Computed values

1. hexagonal PbIn2Mg3Gd3 (10-10) surface in P-62m: r2SCAN+rVV10 surface energy per unit area 1.11 J m-2
2. rhombohedral Th2SbP (10-14) surface in R-3m: r2SCAN surface energy per unit area 0.83 J m-2